DFT-HSE06 predicts that monoclinic Ge3Si2Sn (space group Cm) has a calculated energy band gap of 0.8 eV. HSE06@PBE gives a (110) film of GaSb (slab thickness of about 13 Å) a calculated energy band gap of 0.9 eV. r2SCAN+rVV10 gives a (001) slab of monoclinic Ga4Ni3 (space group C2/m) (13.7 Å thick layer) a calculated energy band gap of 0.0 eV. DFT-r2SCAN gives a (110) film of AgCdLi2 (slab thickness of about 9 Å) a calculated energy band gap of 0.0 eV. DFT-PBE predicts that a (010) slab of monoclinic Al2As2GaSb (space group Cm) (4.2 Å thick layer) has a calculated energy band gap of 1.7 eV. DFT-HSE06 gives SrCaTi2O6 (space group I-42m) a calculated energy band gap of 3.6 eV. HSE03 gives a (10-11) film of OTi (slab thickness of about 7 Å) a calculated energy band gap of 0.0 eV. PBE+D3(BJ) gives monoclinic AlGa5P5Sb (space group Cm) a calculated energy band gap of 0.3 eV. revPBE+D3(BJ) gives a (100) slab of orthorhombic As2Ga3P (space group Imm2) (7.9 Å thick layer) a calculated energy band gap of 1.1 eV. WC predicts that monoclinic Ge2S5Sb2 (space group Cm) has a calculated energy band gap of 0.2 eV. PBE+D3(BJ) gives monoclinic Cl3Hg2P3Zr2 (space group C2/m) (remark: doubtful: the gap is so narrow that the bands may be crossed or inverted) a calculated energy band gap of 0.1 eV. HSE06@PBE gives tetragonal GaIn2P3 (space group I-4m2) a calculated energy band gap of 1.3 eV.